Simulation summary

wurtzite ZnO with Li on 8.33% of the cation sites and Al on 8.33% of the cation sites, stress-free, one quasi-random Zn40Li4Al4O48 cell / r²SCAN+rVV10 (remark: not checked against measurements) / electromechanical coupling kt²: 9.0 %